Crystal & Symmetry & Case & Functional & Result \\
\hline
orthorhombic FeB$_4$ & - & - & r2SCAN+SOC & density of states within about 0.4 eV of the Fermi energy 0.334 states/eV per atom \\
NaCd2InS4 & I-42m & - & r2SCAN+SOC & calculated minimum direct energy gap 1.959 eV \\
RhHg2 & P4/mmm & neutral Hg vacancy, 24-atom cell & r²SCAN & average outward displacement of the defect's nearest neighbors -0.062 Å; largest displacement of a host atom 0.137 Å \\
Rb2PuCl6 & P-3m1 & (10-10) surface, 18.8 Å film & PBEsol & largest single-site spin moment (m$_{max}$) 3.947 Bohr magnetons \\
PtPd$_{14}$Cu & Amm2, no. 38 & neutral oxygen interstitial defect, 48-atom cell & EV93 & density of states within about 0.4 eV of the Fermi energy 1.603 states/eV per atom \\
ScIn$_2$AlN$_4$ & R3m, no. 160 & zinc substitutional on aluminum, 1 in 4 & r²SCAN & calculated widest gap in the density of states around E$_F$ 1.734 eV; calculated E$_{gap}$ (HOMO-LUMO) 0.000 eV \\
HgTl$_4$S$_2$ (100) surface & P$\bar{1}$, no. 2 & 3.9 Å film & r²SCAN & electron affinity 3.07 eV \\
HgZn$_5$Te$_6$ & P$\bar{4}$m2, no. 115 & - & r²SCAN & cell parameter a 4.370 Å; c-axis lattice parameter 18.62 Å \\